Calculated properties

We ran rev-vdW-DF2 on Cp adsorbed on Co/Si-terminated CoSi(100) precovered with 15.4 Si per nm² (1.17 nm² cell) (remark: this method missed its lab check on clean surfaces) and found that its formation energy relative to CH₄(g) and H₂(g) is 4.49 eV and its weakening of adsorption relative to the clean surface (positive if weaker) is -0.30 eV.

When O₂ as a molecular interstitial in an amorphous oxide with cation composition Ga:Zn = 5:1 (at a site beside a void where it rests at charge 0 as a triplet O2 molecule, with O bonded to no metal, and O bonded to no metal, Fermi level at the conduction band minimum, against O2 gas) is calculated with HSE06 (relaxed in HSE06) (remark: a learned potential made the glass; not checked against measurements, and a related check on crystals missed; without dispersion; one site in one model), the formation energy at charge 0 is 1.33 eV, the formation energy at charge -1 is 0.50 eV and the formation energy at charge -2 is -0.61 eV.

When CH3N(CH2)CH3 adsorbed on Al/Cu-terminated η2-CuAl(001) (axes b < c < a) is calculated with RPBE//rev-vdW-DF2 (remark: the same calculation in rev-vdW-DF2 missed its lab check), the energy of formation from CH₄(g), NH₃(g) and H₂(g) is 2.98 eV.

When SiH₂ on Si-precovered (14.4 Si/nm²) Ru/Si-terminated CsCl-type RuSi(110) (0.97 nm² cell) is calculated with rev-vdW-DF2 (remark: this method missed its lab check on clean surfaces; the surface itself rearranges), the formation energy relative to SiH₄(g) and H₂(g) is -0.29 eV and the weakening of adsorption relative to the clean surface (positive if weaker) is 0.53 eV.